Task: estimate the DFT-PBE result for HfSiO4 [I41/amd].
Answer: calculated band-gap energy 5.6 eV
When HfSiO4 (amorphous) is measured, the band gap is 6.0 eV.

Task: estimate the DFT (LDA) result for AuCu₆ [R3̄m] (-1.5% uniaxial strain along [0001], other dimensions held).
Answer: density of states within about 0.2 eV of the Fermi energy 0.295 states/eV per atom

Task: estimate the DFT (r2SCAN) result for SnZn₃Te₄ [P4/mmm] (at 2 GPa).
Answer: volume change -3.304 %

Task: estimate the PET-MAD-S 1.6 (machine-learned potential) result for TiTa₂N₃ [I4/mmm].
Answer: volume per atom 10 Å^3/atom